DFT results

r2SCAN run on Ta8Pd36Ag4C (P4mm), spin-restricted finished: volume per atom = 15.2 Å^3/atom
r2SCAN run on Mn2CoAl (3 1 1) surface (F-43m) finished: surface energy σ = 2.32 J/m^2